When interstitial H near the interface of Al2O3 on Ge(001) (0.5 Å into the amorphous Al2O3 from interface 2, the lower (001) face of Ge against Al2O3, bonded to 1 O at charge +1, bonded to 1 O at charge -1) is calculated with HISS (remark: one site in one model; shallow levels aren't counted; the H stays a proton, with its electrons on the stack's own atoms), the equilibrium charge state at E_F = E_VBM of Ge is 1 e and the stable defect charge at the n-type limit of the Ge gap (E_F = E_CBM) is -1 e.
We ran HISS on a Ge vacancy near the interface of SiO2 on Ge(001) (0.8 Å into the Ge from interface 1, at a site bonded to 2 Ge + 2 O) (remark: one site in one model; shallow levels aren't counted; a nearby site is lower; a lower state of another sort isn't counted; includes a wider rearrangement of the stack; the carrier is trapped on other atoms nearby) and found that its equilibrium charge state at E_F = E_VBM of Ge is 0.00 e and its stable defect charge at the n-type limit of the Ge gap (E_F = E_CBM) is -2 e.
When V_Si near the interface of a pseudomorphic Ge film on Si(001) (depth 2.1 Å in Si (interface 1), site coordinated by 4 Si) is calculated with TASK (remark: one site in one model; shallow levels aren't counted; the defect moves or rebonds away from this site; a nearby site is lower), the equilibrium charge state at E_F = E_VBM of Ge is -1 e and the stable defect charge at the n-type limit of the Ge gap (E_F = E_CBM) is -2 e.